Simulation summary

- Ga6PAs5 [C2]: GFN1-xTB (tight binding) elastic Debye temperature 287.4 K
- Cu2NiSn [P4/mmm]: PBEsol elastic Debye temperature 335.5 K